Simulation summary

transition-state theory on optB88-vdW//r2SCAN+rVV10 run on clean (111) surface of copper, reaction [C8H20NSi]* + Hf(NMe2)4 → NMe2* + [C8H20NSi]Hf(NMe2)3* (Hf(NMe2)4 = tetrakis(dimethylamido)hafnium) at a full inhibitor layer of butyl(dimethylamino)dimethylsilane (bound by SiMe2(nBu)(NMe2) → SiC8H20N* + ½ H2; 1.3 per nm²), A = 1.48 nm², P = 10 Pa (remark: not checked against measurements; from a constrained structure, not a true saddle; with estimated vibrations) finished: log10 of the surface reaction rate constant relative to the adsorbed state, k in s⁻¹, T = 250 °C = -10.8